BaLa2PdO5 [P4/mbm] was studied in DFT (r2SCAN), where its electrons per atom (filled shells, Ba 5p) equals 5.9, its band centre from the valence band top (filled shells, Ba 5p) equals -11.73 eV, its electrons per atom (filled shells, La 5d) equals 1.2, its band centre from the valence band top (filled shells, La 5d) equals -2.73 eV, its electrons per atom (filled shells, La 4f) equals 0.2 and its band centre from the valence band top (filled shells, La 4f) equals -1.77 eV. Within DFT (r2SCAN), MnRuZn2 [I4/mmm] is found to have a magnetisation of 0.97 T and a spin polarisation at Fermi level of 12 %. Within hybrid DFT (HSE06), FePaV2O8 [Cm] is found to have a sizes of the largest moments within atomic spheres (Fe) of 3.45 μB and a sizes of the largest moments within atomic spheres (V) of 0.68 μB. Within DFT (r2SCAN), Au3InSn3 [R-3] is found to have a permittivity at 633 nm (ε1) of -21 and a permittivity at 633 nm (ε2) of 22. Within r2SCAN+rVV10, Cs2BrF [P4/nmm] is found to have a mean electron effective mass of 0.46 m_e. Within DFT (r2SCAN), Ba2TaO3N [Immm] is found to have a mean Bader basin volume (Ba) of 23.7 Å³, a mean Bader basin volume (Ta) of 9.3 Å³, a mean Bader basin volume (O) of 14.4 Å³ and a mean Bader basin volume (N) of 13.6 Å³. Within DFT (r2SCAN), Ta5GaP2 [I4/mcm] is found to have an electrons per atom (filled shells, Ta 5d) of 4.1, a band centre from the Fermi level (filled shells, Ta 5d) of -3.13 eV, an electrons per atom (filled shells, Ga 4s) of 1.1, a band centre from the Fermi level (filled shells, Ga 4s) of -7.97 eV, an electrons per atom (filled shells, Ga 4p) of 2.6 and a band centre from the Fermi level (filled shells, Ga 4p) of -3.46 eV. Within r2SCAN shifted to the HSE06 gap, Ag3VO4 [Pmn21] is found to have a theoretical onset above band gap of 0.71 eV, an onset of direct absorption at 10 per μm of 3.63 eV, a direct absorption at 589 nm of 0.00 per μm and an efficiency of an ideal solar cell 0.5 μm thick by direct absorption of 4.9 %. Ag4Au3Sn2 [C2/m] was studied in DFT (r2SCAN), where its absorption of a small sphere in water (400 to 700 nm) equals 18 μm²/μm³ and its absorption of a small sphere in water (700 to 1350 nm) equals 2.2 μm²/μm³. C13H8BrI2NO [P-1] was studied in r2SCAN+rVV10, where its electrons per atom (filled shells, C 2p) equals 2.6, its band centre from the valence band top (filled shells, C 2p) equals -5.16 eV, its electrons per atom (filled shells, H 1s) equals 0.6, its band centre from the valence band top (filled shells, H 1s) equals -6.39 eV, its electrons per atom (filled shells, O 2p) equals 4.6 and its band centre from the valence band top (filled shells, O 2p) equals -5.10 eV. Within r2SCAN+rVV10, BaAm2S4 [Pnma] is found to have a states at Fermi level with spin-orbit coupling of 0.62 per eV per atom. Within DFT (r2SCAN), Sc3Zn4Ge4 [C2/m] is found to have an interband ε2 (3 eV) of 20 and an interband ε2 (5 eV) of 8.8. Within r2SCAN+SOC, C13H11N3O2S [P-1] is found to have a valence spin splitting of 0.00 meV, a valence spin splitting coefficient α of 0.00 eV Å, a conduction spin splitting of 0.00 meV and a conduction spin splitting coefficient α of 0.00 eV Å. YHfTiIr2 [I-4m2] was studied in DFT (r2SCAN), where its field gradient Vzz (Ti) equals 2.59 ×10²¹ V/m², its field gradient's asymmetry (Ti) equals 0.00, its quadrupole coupling size (Ti) equals 15.5 MHz and its highest NQR line (Ti) equals 3.31 MHz. IO3 [P-1] was studied in r2SCAN+rVV10, where its elastic constant (C11) equals 50.8 GPa, its elastic constant (C12) equals 26.4 GPa, its elastic constant (C13) equals 18.0 GPa, its elastic constant (C22) equals 131 GPa, its elastic constant (C23) equals 53.4 GPa and its elastic constant (C33) equals 135 GPa. Within r2SCAN+U+rVV10, K2NaCu2Cl6 [C2/m] is found to have a nearest neighbours (Cu–Cl) of 2.18 Å, a nearest neighbours (Na–Cl) of 2.73 Å and a nearest neighbours (K–Cl) of 3.10 Å. ZrAuZn4 [P6/mmm] was studied in DFT (r2SCAN), where its volume equals 16.0 Å³/atom. Within r2SCAN+rVV10 shifted to the HSE06 gap, Cs5NbS4Br2 [Amm2] is found to have a refractive index at 589 nm (along a) of 1.94, a refractive index at 589 nm (along b) of 1.92 and a refractive index at 589 nm (along c) of 1.93. ScGaAl [P6_3/mmc] was studied in DFT (r2SCAN), where its mean Bader charge (Sc) equals 1.36 e, its mean Bader charge (Ga) equals -2.03 e and its mean Bader charge (Al) equals 0.67 e. Within DFT (r2SCAN), Hg2P2O7·2H2O [P-1] is found to have an elastic constant (C24) of 2.1 GPa, an elastic constant (C25) of 0.5 GPa, an elastic constant (C26) of 11.0 GPa, an elastic constant (C34) of 3.9 GPa, an elastic constant (C35) of 5.5 GPa and an elastic constant (C36) of 1.2 GPa. C22H22N2O6 [P-1] was studied in r2SCAN+rVV10, where its electron density of states mass equals 6.8 m_e, its effective density of conduction states at 300 K equals 4.4e+20 per cm³, its distance to the next conduction band equals 0.32 eV, its hole mass equals 4.9 m_e, its hole density of states mass equals 5.1 m_e and its effective density of valence states at 300 K equals 2.9e+20 per cm³. Bi(SH)S [Pnma] was studied in r2SCAN+rVV10, where its nearest neighbours (H–S) equals 1.35 Å and its nearest neighbours (Bi–S) equals 2.62 Å. Within r2SCAN+rVV10, C22H18CuLu2N2O18 [P-1] is found to have a gap slope with pressure of -11.3 meV/GPa, a theoretical gap slope with log volume of 0.23 eV, a theoretical least direct gap slope with log volume of 1.45 eV and a hydrostatic bulk modulus of 20.0 GPa. Within r2SCAN+U, CaFe3F9 [P2_1/m] is found to have a volume of 12.8 Å³/atom.